Simulation summary

1. MgLa2Y (space group P4mm): GGA-PBEsol Debye temperature (elastic) 211.4 K